## monoclinic Rb2In2As3 (C2/m, No. 12)
HSE06 results
calculated fundamental gap including spin–orbit effects: 0.00 eV

## orthorhombic antimony trifluoride (P2_12_12_1, No. 19)
r2SCAN results
modulus of rigidity: 9.2 GPa
modulus of elasticity: 22.5 GPa
Poisson ratio (ν): 0.22
D_calc: 4.57 g/cm3
bulk modulus: 13.0 GPa
universal anisotropy: 0.27
experiment: SbF3 (orthorhombic, Ama2): density 4.379 g/cm³ (294 K)

## triclinic C13H11ClF3NO2 (P-1, No. 2)
HSE06 results
calculated E_g: 4.2 eV

## triclinic C16H13NO7Zn (P-1, No. 2)
r2SCAN+rVV10 results
m_e* (DOS): 8.7 m0
effective density of states at the conduction band edge at 300 K: 6.5e+20 cm^-3
energy offset of the second conduction band from the first: 0.00 eV
effective mass of holes: 2.9 m0
DOS effective mass m*_DOS (holes): 4.0 m0
VB effective density of states at 300 K: 2e+20 cm^-3

## tetragonal CaYCu2 (P4/mmm, No. 123)
r2SCAN results
R(450 nm): 33 %
R(550 nm): 43 %
R(633 nm): 51 %
R(650 nm): 55 %

## C20H14N4 (P-1)
r2SCAN+rVV10 results
2p orbital population per C atom (occupied states): 2.8
occupied C 2p band centre relative to the VBM: -5.16 eV
1s orbital population per H atom (occupied states): 0.7
occupied H 1s band centre relative to the VBM: -6.42 eV
2p orbital population per N atom (occupied states): 3.3
occupied N 2p band centre relative to the VBM: -4.66 eV

## Ti3ZnAl2 (Cmmm)
r2SCAN results
average net Bader charge per Ti atom: 0.87 e
average net Bader charge per Zn atom: -1.25 e
average net Bader charge per Al atom: -0.68 e

## LaCuNb2O7Cl (P4/mmm)
r2SCAN results
E_above_hull: 47 meV/atom
cohesion energy: 6.16 eV atom⁻¹
D_calc: 5.07 g/cm3